Calculated properties

* phosphosilicate glass with one P to eight Si (modelled as Si32P4O74), reaction Si-O + H2 → Si-H + H-O of one molecule with one Si-O bond, at one 1.63 Å bond picked for a low transition state, with the attacked Si bonded to 4 O, and the leaving O to 2 Si at an angle of 127° to the bond: PBE0-D3(BJ) on r2SCAN+rVV10 geometries (remark: barely checked against measurements; the glass is a bond-switching model; probably about 0.2 eV too low, to judge by coupled cluster on molecules) relative TS energy ΔETS (w.r.t. the gas-phase reactant and guest-free glass) 1.98 eV, transition-state energy above the molecule's lowest state beside the bond 2.11 eV
* interstitial H near the interface of amorphous Al2O3 on amorphous InGaZnO4, 5.2 Å into the amorphous Al2O3 from interface 2, bonded to 1 O at charge +1, bonded to 3 Al at charge -1: HSE06 (remark: one site in one model; its depth differs with its charge) total spin magnetic moment (q = -1) 0.00 Bohr magnetons, length of the shortest bond formed by the H atom, with Al, charge state -1 1.696 angstrom, q_IAO(H), charge state -1 -0.31 e
* clean ruthenium (0001) surface, reaction Ru(chd)(CO)3 → C9H7O3Ru* + H* (by C-H scission; Ru(chd)(CO)3 = tricarbonyl(1,3-cyclohexadiene)ruthenium) at a full inhibitor layer of acetic acid (bound by AcOH → C2H3O2* + ½ H2; 7.6 per nm²), less one molecule per cell,, 1.57 nm² periodic slab, gas held at 10 Pa: transition-state theory on rev-vdW-DF2//r2SCAN+rVV10 (remark: not checked against measurements; a product has no bond to the surface, and might desorb; assumes that the H is carried off; with estimated vibrations) log10 of net reaction events per site per second at 150 °C, disregarding competing reactions -21.3, log10 of net reaction events per site per second at 250 °C, disregarding competing reactions -18.0, log10 of net reaction events per site per second at 350 °C, disregarding competing reactions -15.7
* Si(100)-(2×1):H with one H on each dimer atom, etch step (*Ge)2(*SiH)SiF + HF(g) + H2O(g) → (*Ge)2SiF2 + *SiH2 + H2O(g) (HF breaking the Si-Si dimer bond, with H2O as the proton's relay; Ge in place of two of the site's Si neighbours), 1.18 nm² slab cell: r2SCAN+rVV10 silicon-fluorine distance in the transition-state geometry, for the bond that forms 1.67 angstrom, oxygen-hydrogen distance in the transition-state geometry, for the bond that forms 1.01 angstrom, silicon-hydrogen distance in the transition-state geometry, for the bond that forms 2.09 angstrom, r(F-H) at the TS, bond broken 1.53 angstrom, r(O-H) at the TS, bond broken 1.05 angstrom, Si-Si distance at the transition state, a bond that the reaction breaks 3.27 angstrom